Computed values

[MACE-MPA-0 (machine-learned potential)] YbSi [Cmcm], -0.8% uniaxial strain along [100]: volume = 23 Å³/atom
[r²SCAN] C15 Laves phase BaPd2: lowest optical phonon at the zone centre (negative if imaginary) = 82.56 cm⁻¹